DFT results

Q: What does HSE06 give for VGeP [P4/nmm]?
A: The lowest zone-center optical phonon frequency (negative if imaginary) is 125.3 cm^-1.

Task: estimate the r2SCAN result for β-Ga₂O₃ (-2% isotropic strain within the (001) plane).
Answer: lowest zone-center optical phonon frequency (negative if imaginary) 111.2 cm^-1, average high-frequency dielectric constant 3.757 and n_∞ (orientational average) 1.938
Measurements on unstrained Ga2O3 (C2/m) find an electronic permittivity of 3.7 (square of refractive index). Measurements on unstrained Ga2O3 (β, C2/m) find a refractive index of 1.95 (at 800 nm, approximate, anisotropy very small).

Task: estimate the r2SCAN result for monoclinic Mn₃BiI₃ [Pm] (remark: not the ground state; doubtful: it relaxed to a cell whose proportions differ from the given one's by over 8%).
Answer: lowest zone-center optical phonon frequency (negative if imaginary) 21.80 cm^-1

Task: estimate the PBEsol result for tetragonal Hf₂ZrAl [P4/mmm].
Answer: lowest zone-center optical phonon frequency (negative if imaginary) 125.2 cm^-1, e-ph resistivity at 300 K (I ∥ ab) 33.70 μΩ-cm, c-axis electron-phonon resistivity at 300 K 29.59 μΩ-cm, electron-phonon coupling constant λ 0.394 and mean free path of electrons at 300 K 4.834 nm

Task: estimate the r2SCAN result for tetragonal ZrTiSi [I4/mmm].
Answer: lowest zone-center optical phonon frequency (negative if imaginary) 143.0 cm^-1

Q: What does PET-MAD-S 1.6+D3(BJ) (machine-learned potential) give for orthorhombic TiS₃ [Cmcm] ((010) biaxial strain, ε_∥ = +1.5%, ε_⊥ = 0)?
A: The lowest zone-center optical phonon frequency (negative if imaginary) is 69.65 cm^-1.

Task: estimate the r2SCAN result for tetragonal AgGaSiSe₄ [I4̄].
Answer: lowest zone-center optical phonon frequency (negative if imaginary) 49.04 cm^-1, average high-frequency dielectric constant 6.799, n_∞ (orientational average) 2.607 and optical birefringence (extraordinary minus ordinary) -0.010

Q: What does HSE06 give for orthorhombic YGe₃ [Cmcm]?
A: The lowest zone-center optical phonon frequency (negative if imaginary) is 59.87 cm^-1.

Q: What does PBEsol give for rhombohedral LiAgPb₂Cl₆ [R3]?
A: The lowest zone-center optical phonon frequency (negative if imaginary) is 41.72 cm^-1, the average high-frequency dielectric constant is 4.246, the n_∞ (orientational average) is 2.061 and the optical birefringence (extraordinary minus ordinary) is -0.045.

Q: What does MACE-MPA-0 (machine-learned potential) give for L12 Fe₃Pt?
A: The lowest zone-center optical phonon frequency (negative if imaginary) is 126.5 cm^-1.

Task: estimate the r2SCAN result for orthorhombic AgCuS [Cmcm].
Answer: lowest zone-center optical phonon frequency (negative if imaginary) 34.40 cm^-1

Task: estimate the PBEsol result for Cs2OsO2Cl4 [C2/m].
Answer: lowest zone-center optical phonon frequency (negative if imaginary) 25.53 cm^-1, average high-frequency dielectric constant 3.246 and n_∞ (orientational average) 1.802

Task: estimate the r2SCAN result for monoclinic Cd₃In₂GaP₃Se₃ [Cm].
Answer: lowest zone-center optical phonon frequency (negative if imaginary) 45.30 cm^-1

Task: estimate the PBEsol result for monoclinic CuZr₂ [C2/m].
Answer: lowest zone-center optical phonon frequency (negative if imaginary) 92.50 cm^-1

Task: estimate the PET-MAD-S 1.6 (machine-learned potential) result for tetragonal Hf₂MoAg [P4/mmm].
Answer: lowest zone-center optical phonon frequency (negative if imaginary) 81.47 cm^-1

Q: What does r2SCAN give for Ba4ZnCd [Cmmm] (-4.5% biaxial strain in the (001) plane, other dimensions held)?
A: The lowest zone-center optical phonon frequency (negative if imaginary) is 35.27 cm^-1.

Q: What does BLYP give for β1-Cu₃Al (under uniaxial strain of +1.5% in the [111] direction)?
A: The lowest zone-center optical phonon frequency (negative if imaginary) is 123.6 cm^-1.

Task: estimate the r2SCAN result for tetragonal Mg₄AuTl [I422].
Answer: lowest zone-center optical phonon frequency (negative if imaginary) 50.49 cm^-1

Task: estimate the HISS result for tetragonal Bi₂AsN [P4/mmm].
Answer: lowest zone-center optical phonon frequency (negative if imaginary) -306.0 cm^-1

Task: estimate the SevenNet-l3i5 (machine-learned potential) result for cubic NiLi₇ [Fm3̄m].
Answer: lowest zone-center optical phonon frequency (negative if imaginary) -48.51 cm^-1

Q: What does PBEsol give for orthorhombic HfZr₂GeO₈ [Cmm2] (same cell size and shape as HfTi₂GeO₈)?
A: The lowest zone-center optical phonon frequency (negative if imaginary) is -122.2 cm^-1, the average high-frequency dielectric constant is 4.890 and the n_∞ (orientational average) is 2.211.

Task: estimate the SevenNet-0+D3(BJ) (machine-learned potential) result for hexagonal CaZnOS [P6₃mc].
Answer: lowest zone-center optical phonon frequency (negative if imaginary) 68.56 cm^-1

Q: What does r2SCAN give for tetragonal CuInSiS₄ [I4̄] (same cell size and shape as CuInSiSe₄)?
A: The lowest zone-center optical phonon frequency (negative if imaginary) is 68.76 cm^-1, the average high-frequency dielectric constant is 6.274 and the n_∞ (orientational average) is 2.505.

Q: What does LDA give for orthorhombic Na₃HF₂ [Immm]?
A: The lowest zone-center optical phonon frequency (negative if imaginary) is 161.1 cm^-1.

Q: What does PBEsol give for tetragonal YCo₂Ge₂ [I4/mmm] (-3% isotropic strain within the (001) plane)?
A: The lowest zone-center optical phonon frequency (negative if imaginary) is 152.1 cm^-1.

Task: estimate the PBEsol result for rhombohedral BaCuZn₂ [R3m].
Answer: lowest zone-center optical phonon frequency (negative if imaginary) 52.70 cm^-1, e-ph resistivity at 300 K (I ∥ ab) 24.02 μΩ-cm, c-axis electron-phonon resistivity at 300 K 73.15 μΩ-cm, electron-phonon coupling constant λ 0.694 and mean free path of electrons at 300 K 4.552 nm

Task: estimate the r2SCAN result for tetragonal In₂AlAsSb₂ [I4̄m2] (+1.5% isotropic strain within the (001) plane).
Answer: lowest zone-center optical phonon frequency (negative if imaginary) 51.09 cm^-1, mean phonon thermal conductivity κ_ph at a temperature of 300 K 15.09 W m⁻¹ K⁻¹, lattice contribution to the thermal conductivity normal to the c axis at 300 K 16.95 W m⁻¹ K⁻¹ and average lattice thermal conductivity of the isotopically pure crystal at 300 K 15.18 W m⁻¹ K⁻¹

Task: estimate the r2SCAN result for orthorhombic Cu₂CdPbS₂Se₂ [Fmm2].
Answer: lowest zone-center optical phonon frequency (negative if imaginary) 53.30 cm^-1, mean phonon thermal conductivity κ_ph at a temperature of 300 K 4.658 W m⁻¹ K⁻¹ and average lattice thermal conductivity of the isotopically pure crystal at 300 K 4.696 W m⁻¹ K⁻¹

Task: estimate the r2SCAN result for rhombohedral Pb₅Mg₂S₅Se₂ [R3m].
Answer: lowest zone-center optical phonon frequency (negative if imaginary) 26.43 cm^-1, mean phonon thermal conductivity κ_ph at a temperature of 300 K 1.002 W m⁻¹ K⁻¹, lattice contribution to the thermal conductivity normal to the c axis at 300 K 1.029 W m⁻¹ K⁻¹, c-axis component of the lattice thermal conductivity tensor at 300 K 0.948 W m⁻¹ K⁻¹ and average lattice thermal conductivity of the isotopically pure crystal at 300 K 1.003 W m⁻¹ K⁻¹

Task: estimate the r2SCAN result for BaMgAl [I4/mmm].
Answer: lowest zone-center optical phonon frequency (negative if imaginary) 69.36 cm^-1

Task: estimate the r2SCAN result for trigonal In₄Bi [P3̄m1] (+1.6% strain along the [11̄00] axis, no transverse cell relaxation).
Answer: lowest zone-center optical phonon frequency (negative if imaginary) 15.28 cm^-1

Task: estimate the r2SCAN result for AlB2-type VB₂ [P6/mmm] (under uniaxial strain of +1.5% in the [0001] direction).
Answer: lowest zone-center optical phonon frequency (negative if imaginary) 469.6 cm^-1